We ran transition-state theory on ωB97M-V//PBE0-D3(BJ) on the gas-phase reaction As(NMe2)3 + NH3 → As(NH2)(NMe2)2 + HNMe2 (remark: not checked against measurements; the barrier from the reactants' complex may be much higher) and found that its log10 of the pseudo-first-order rate constant in s⁻¹ at 100 Pa of co-reactant and 200 °C is -13.0, its log10 of the pseudo-first-order rate constant in s⁻¹ at 100 Pa of co-reactant and 300 °C is -10.4 and its log10 of the pseudo-first-order rate constant in s⁻¹ at 100 Pa of co-reactant and 400 °C is -8.4.

We ran optB88-vdW//r²SCAN+rVV10 on the reaction [C4H10O3Si]H* + Ru(EtCp)2 → [C4H10O3Si]Ru(EtCp)* + EtCpH (Ru(EtCp)2 = bis(ethylcyclopentadienyl)ruthenium) at a full inhibitor layer of butyltrihydroxysilane (bound by Si(nBu)(OH)3 → SiC4H11O3* + H*; 2.8 per nm²) on SiOCH, modeled as methylated amorphous SiO2 with 2.8 Si-CH3 and 1.4 OH per nm² (1.45 nm² periodic slab model) (remark: not checked against measurements; one patch of a glass that a learned potential made; the slab may have a lower form) and found that its ETS relative to the separated reactants is 1.27 eV, its reaction barrier from the adsorbed state is 2.36 eV, its energy change of reaction from isolated reactants to adsorbed products is 0.22 eV and its reaction energy from the separated reactants to the separated products is 1.87 eV.

We ran HSE06-D3(BJ)//r²SCAN+rVV10 on bare a-Al2O3 (in-plane supercell area: 1.11 nm2) (remark: one patch of a glass that a learned potential made) and found that its highest occupied state of the slab relative to the vacuum level is -8.03 eV and its CBM of the slab vs. vacuum is -2.64 eV.

When the dissociation of SnFBr3⁻ into SnBr3⁻ and F in the gas phase is calculated with ωB97M-V//ωB97X-D3(BJ) (remark: not checked against measurements), the D(0 K) is 3.14 eV.

When randomly distributed substitutional Al on Li sites in lithium aluminide (LiAl) (Fd-3m) (6.2 defects per 100 lattice sites, i.e. 12% of the Li sublattice) is calculated with PBEsol (remark: a cell changed shape, which a film might not allow), the electronic density of states at the Fermi energy, N(EF) is 0.27 states/(eV atom).

We ran ωB97M(2)//PBE0-D3(BJ) on the gas-phase reaction TiCl3(NEtMe) → TiCl3(NHMe) + C2H4 (remark: not checked against measurements) and found that its reaction enthalpy ΔHr at T = 298 K is 98.3 kJ/mol.

When a Zn atom (bonded to 4 O; 2.87 Å from the defect) at an O vacancy holding one H (charge +1; as H on metal; the missing O was bonded to 2 In and 1 Zn; nearest metals In at 2.1 Å, Zn at 2.5 Å, In at 2.6 Å, Zn at 2.9 Å and Zn at 3.7 Å) in low-density amorphous InGaZnO4 (4.75 g/cm³) is calculated with LAK on r²SCAN geometries (remark: such values missed their lab check; a learned potential made the glass), the ⁶⁷Zn C_Q is 38.7 MHz.

When the O-site N dopant in amorphous InGaZnO (In/Ga/Zn = 1/1/2) (site mean) is calculated with HSE06 (remark: a learned potential made the glass; not checked against measurements, and a related check on crystals missed; the RPA puts such levels lower in energy), the (+1/-1) defect level below the bottom of the conduction band is 1.04 eV.

When the decomposition of surface-bound CH3CH2C(C)O to surface-bound CH3CHC(C)O and hydrogen adatom on Ru(10-15) is calculated with optB88-vdW//rev-vdW-DF2 (remark: the same calculation in rev-vdW-DF2 missed its lab check), the forward activation barrier from the adsorbed reactant is 0.45 eV.

We ran r²SCAN+rVV10 on the etch step (*Si)SiF3 + HCl(g) → *SiH + SiClF3(g) (HCl breaking the last Si-Si back bond; once the site has reacted with 2 F2) on F/Si(100)-(2×1) with F-Si-Si-F dimers (lateral cell size: 1.18 nm²) (remark: its k-points omit Γ, so the gap may be too wide) and found that its slab HOMO energy vs. vacuum before the reaction step is -6.89 eV and its energy of the lowest unoccupied state of the initial slab, referenced to vacuum is -5.26 eV.

When the gas-phase reaction IrF5 + SiH4 → IrHF4 + SiH3F is calculated with ωB97M-V//PBE0-D3(BJ) (remark: not checked against measurements; the reactants first form a complex; oxidative addition wasn't searched), the one-step activation enthalpy at 298 K relative to the separated reactants is -103.1 kJ/mol, the Δ‡G (one step, 298 K, 1 bar, from separated reactants) is -55 kJ/mol, the Δ‡G (one step, 500 K, 1 bar, from separated reactants) is -23 kJ/mol and the Δ‡G (one step, 700 K, 1 bar, from separated reactants) is 9 kJ/mol.

When the band of the Si-H stretch of SiH bonded to three C (5 modes per cell) at the reacting site before the step Si-H* + HfCl4 → Si-HfCl3* + HCl on 4H-SiC(0001) with 1 ML of H atop the surface Si atoms (slab model with a cell area of 1.0 nm²) is calculated with rev-vdW-DF2 (remark: not checked against measurements), the infrared intensity I⊥ (per cell, field perpendicular to the surface plane) is 74 km/mol.

When Si-site Al at the commensurate tetragonal MoSi2(110)/TiN(111) heterointerface, Ti-terminated on the TiN side (1 solute per 0.71 nm², 4:9 surface unit cell match, twist angle 0.1°, TiN strain 0.9% and 0.6%) is calculated with RPBE (remark: the same calculation in r2SCAN missed its lab check; an idealized interface, with no sites tried inside the TiN; the conductor would break within itself first), the Rice-Wang change in cleavage work per impurity atom (negative when embrittling), impurity left on the MoSi2 side of the cleaved interface is -0.28 eV.

We ran RPBE on antimony replacing silicon in titanium disilicide (TiSi2) (Fddd) (a < b < c axis setting) (remark: not checked against measurements) and found that its ΔEf relative to the most stable Sb site (Ti-rich limit set by E_f = 0 for a native defect) is 0.00 eV, its ΔEf relative to the most stable Sb site (Si-rich limit set by E_f = 0 for a native defect) is 0.30 eV and its formation energy relative to the most stable Sb site, at the midpoint of the chemical potential range is 0.00 eV.

When Si(OEt)4 adsorbed on bare monoclinic HfO2(-111) (coverage 0.76 × 10¹⁴ cm⁻², molecular state) is calculated with rev-vdW-DF2//r²SCAN+rVV10 (remark: not checked against measurements), the adsorption energy (negative if bound) is -2.81 eV.

When the gas-phase dissociative electron attachment e⁻ + PO(OH)2 → P(OH)2 + O⁻ is calculated with PBE0-D3(BJ)//ωB97X-D3(BJ) (remark: not checked against measurements), the thermochemical reaction threshold ΔE(0 K) is 3.98 eV.

We ran r²SCAN+rVV10 on the reaction Si-N + HCl → Si-Cl + H-N of one molecule with one Si-N bond in amorphous Si3N4 (at one 1.74 Å bond picked for a low transition state, with the attacked Si bonded to 4 N, and the leaving N to 3 Si at angles of 91° and 124° to the bond) (remark: this method missed its lab check on reaction energies; a learned potential made the glass; the molecule falls apart with no barrier; the attacked bond doesn't fully break) and found that its reaction energy relative to the gas-phase molecule and the pristine glass (negative = exothermic) is 1.59 eV.

When the gas-phase reaction CuCp(OH2) → CuCp + H2O is calculated with PBE0-D3(BJ), the initial-state Cu-O bond length for the ligand that is lost is 1.960 Å, the total bond order to the leaving ligand (Wiberg-Mayer analysis) is 0.25, the relaxed bond stiffness (inverse compliance) of the bond being cleaved is 112 N/m, the q_Bader(LG), reactant (LG = leaving group) is 0.08 e and the electronic dissociation energy to frozen fragments is 104 kJ/mol.

We ran HSE06+rVV10 on r²SCAN+rVV10 geometries on Sc single atom on pristine 1T-phase PtS2 monolayer, free-standing (remark: the same calculation in r2SCAN+rVV10 missed its lab check) and found that its depth of the deepest binding site below the free-atom energy (positive if bound) is 5.77 eV and its relative energy of the permeation transition state (reference: isolated atom) is -3.52 eV.

When a (101) slab of nickel monosilicide (NiSi) (Pnma) (outer planes as cut: Si/Ni/Ni/Ni2 at depths of 0.0/0.1/0.2/1.6 Å, axes: 5.2 × 3.4 × 5.6 Å) is calculated with optB88-vdW//rev-vdW-DF2 (remark: not checked against measurements), the surface energy (at mid-range chemical potentials) is 2.23 J m-2.

We ran HSE06 + one-dimensional multiphonon theory on N on Ge's site next to a vacancy of Ge in diamond-cubic Ge (Fd-3m) (net spin 1 μB at charge 0 and 0 μB at charge -1) (remark: the spin is unsure; depends on the cell's size; from an extrapolated curve; near or past the s-wave limit, so it only shows fast capture; such values missed their lab check badly, and real capture can be far faster) and found that its direct non-radiative multiphonon capture cross-section for holes at 300 K, defect initially in charge state -1 is 4.5e-13 cm², its direct non-radiative multiphonon capture cross-section for holes at 150 K, defect initially in charge state -1 is 6.2e-13 cm², its direct non-radiative multiphonon capture cross-section for holes at 450 K, defect initially in charge state -1 is 3.3e-13 cm², its direct multiphonon hole capture coefficient at 300 K for the defect in charge state -1 is 8.5e-06 cm³/s and its Ea(σp) near 300 K, q = -1 before capture is -0.02 eV.

We ran RPBE//rev-vdW-DF2 on the reaction Mo(CO)3* → Mo(CO)2* + CO* on Si-terminated Mo3Si(110) (remark: this method puts whole depositions too far uphill) and found that its reaction energy at infinite separation of the adsorbed species is 0.24 eV.

We ran LAK on Y2Pd2In (P4/mbm) (DFT-r2SCAN optimised crystal structure) and found that its average Fermi velocity is 4.81 ×10⁵ m/s.

We ran r2SCAN on an H atom (neighbours Zn at 1.64 Å (which has 3 O), In at 1.95 Å (5 O); nearest O at 2.73 and 2.74 Å) at an O vacancy holding one H (charge +1; as H on metal; the missing O was bonded to 2 In and 1 Zn; nearest metals Zn at 1.8 Å, In at 2.1 Å, Zn at 2.7 Å, In at 2.7 Å and Zn at 2.9 Å) in amorphous In-Zn oxide (In:Zn = 1:3) (remark: such values missed their lab check, which had only other elements; a learned potential made the glass; includes a lasting rearrangement of the glass) and found that its ²H quadrupolar coupling constant (C_Q) is 0.075 MHz and its electric-field-gradient (EFG) asymmetry η is 0.08.

We ran r2SCAN on a Zn atom (neighbours O at 1.92, 1.95, 1.96 and 2.03 Å; nearest metal Zn at 2.87 Å; 4.13 Å from the defect) at an O vacancy (charge +1; the missing O was bonded to 1 In and 2 Zn; nearest metals Zn at 1.5 Å, In at 2.0 Å, Zn at 2.6 Å, Zn at 3.3 Å and Zn at 3.4 Å) in amorphous In-Ga-Zn oxide (In:Ga:Zn = 2:1:3) (remark: a learned potential made the glass; it may ionize in a larger cell; this form is never the stable one in HSE06) and found that its s-projected atomic spin population (PAW sphere) is 0.006 electrons, its p contribution to the atom's net spin in its projector augmented-wave (PAW) sphere is 0.006 electrons and its d-orbital spin population in the atom's PAW sphere is 0.005 electrons.

We ran HSE06-D3(BJ)//r²SCAN+rVV10 on the reaction PH2* → PH* + H* (decomposition of an adsorbed fragment; the group's H moves to a surface Si atom that is two bonds from its site, and its P atom bonds to a surface Si atom that is bonded to its site) at the two atoms of one dimer (Si-PH2 and Si-H) on otherwise clean Si(001)-2×1, with one P atom in the nearest like top site that isn't bonded to the site (2.36 nm² cell) (remark: not checked against measurements; a bare dimer is flat rather than buckled in some state) and found that its ΔE to the best-site product found is -0.54 eV.

We ran r2SCAN on a Ga atom (bonded to 5 O; to 4 O without the defect; 3.71 Å from the defect) at interstitial H (charge -1; as H on metal; nearest metals In at 1.7 Å, Ga at 1.9 Å, Zn at 2.9 Å, Ga at 3.0 Å and Ga at 3.2 Å) in In-Ga-Zn oxide (amorphous, 3:1:2 metal atomic ratio) (remark: such values missed their lab check; a learned potential made the glass; usually not the lowest form at this charge) and found that its ⁷¹Ga NMR quadrupolar coupling parameter C_Q is -16.5 MHz and its electric-field-gradient (EFG) asymmetry η is 0.36.

When aqueous-phase [CaF(H2O)7]+ (spin singlet, dodecahedral coordination) is calculated with ωB97M-V/SMD//B3LYP-D4 with no outer waters, the HOMO level is -11.602 eV, the energy of the lowest unoccupied molecular orbital (which may be diffuse) is 0.392 eV, the solvation free energy (continuum model) is -321.2 kJ/mol and the molecular dipole moment referenced to the center of mass is 9.67 D.

When the (3 -1 1)-oriented surface of rhodium (Rh) (Fm-3m) (non-reconstructed, misoriented from the (100) plane) is calculated with PBEsol (remark: not checked against measurements), the work function is 4.91 eV.

When a Zn atom (with a share of the trapped electrons; neighbours O at 1.97, 1.98 and 2.12 Å; nearest metal Ga at 2.33 Å; 3.91 Å from the defect) at interstitial H (charge -1; as a hydroxyl; nearest metals In at 2.6 Å, In at 2.6 Å, In at 3.2 Å, Ga at 3.3 Å and Zn at 3.7 Å) in In-Ga-Zn oxide (amorphous, 3:1:1 metal atomic ratio) is calculated with r2SCAN (remark: not checked against measurements; a learned potential made the glass; metals trap two of the electrons, and in HSE06 such forms are almost never as stable as charge +1; without the cell's charged background, about 0.2 eV higher per unit of positive charge; with the core hole its sign may differ), the initial-state Zn 1s core-level shift (CLS) from the mean Zn binding energy in the defect-free film is 0.58 eV and the change in the atom's initial-state Zn 1s binding energy on introducing the defect is 0.42 eV.

We ran PBEsol on TiO2:Sc,H (rutile, 1 Sc_Ti + 1 H_i in 16 f.u.) (energetically most favorable arrangement found, stress-free (P1), referred to the ideal rutile cell with a ≤ b) (remark: not checked against measurements; the rutile cell can't hold a distortion that may lower it) and found that its lattice parameter a is 4.576 Å, its unit-cell edge length b is 4.652 Å, its unit cell parameter c is 2.960 Å, its V_cell/Z is 31.50 Å³ and its max(abs(α − 90°), abs(β − 90°), abs(γ − 90°)) is 0.7 degrees.

We ran LAK on r²SCAN geometries on an O atom (bonded to 1 In and 3 Zn at 1.92 to 2.12 Å) in In-Ga-Zn oxide (amorphous, 5:1:6 metal atomic ratio) (defect-free, melt-quenched sample 4) (remark: such values missed their lab check; a learned potential made the glass) and found that its nuclear quadrupole coupling constant C_Q of ¹⁷O is -2.27 MHz.